MnP9F2 (P-3m1, No. 164) was studied in r²SCAN+rVV10 (remark: the magnetic order is undecided), where its net spin moment equals 0.42 μB/atom. Tl2NiTe2 (Pbam, No. 55) was studied in r²SCAN+rVV10, where its net spin moment equals 0.00 μB/atom. Within r²SCAN+rVV10, cesium hydride (P63/mmc, No. 194) is found to have a net spin moment of 0.00 μB/atom. Rb2PdO2 (Immm, No. 71) was studied in GGA-PBEsol, where its net spin moment equals 0.00 μB/atom. Sc3Co4As4 (Immm, No. 71) was studied in r²SCAN, where its net spin moment equals 0.00 μB/atom. BaPdGe3 (I4mm, No. 107) was studied in GGA-PBE, where its net spin moment equals 0.00 μB/atom. CeB4 (P4/mbm) was studied in r²SCAN, where its net spin moment equals 0.05 μB/atom. Within r²SCAN+D4, As4O9F2 (I4/m, No. 87) is found to have a net spin moment of 0.00 μB/atom.